Calculated properties

Calculations on AgLiS [Cmcm, #63] (+2% biaxial strain parallel to (010)) with LDA yield a first-shell Li bond distance (max.) of 2.420 Å and an ε⊥ (normal to the (010) plane) of -1.495 %.
With HSE06, we obtain for quartz-type GeO2 a computed minimum direct energy gap of 5.392 eV. Experimentally, it has a band gap of 6.6 eV (hexagonal, quartz type).